crystal, system, theory, remark, change in adsorption energy from the clean surface (positive if weaker) [eV]
HI adsorbate on the Ru(0001) slab with a pre-existing adlayer of 1.9 Cp rings/nm², cell cross-section 1.59 nm^2, optB88-vdW//rev-vdW-DF2, the same calculation in rev-vdW-DF2 missed its lab check on clean surfaces; an adsorbed state may be short-lived; the clean surface's cell may differ in width, 0.09